First-principles data

DD-PBE0 on HSE06 geometries predicts that the silicon-calcium pair (Si(Y)–Ca(Y)) in cubic Y₂O₃ (Ia3̄, No. 206) (charge -1, spin 1/2, on the Y site with 6 O at a mean 2.28 Å and the Y site with 6 O at a mean 2.28 Å, about C1 symmetry) (remark: this charge is never the stable one) has a summed spin population Σρ(Ca) of 0.00 electrons, a summed spin population Σρ(O) of 0.38 electrons, a summed spin population Σρ(Si) of 0.01 electrons and a summed spin population Σρ(Y) of 0.61 electrons.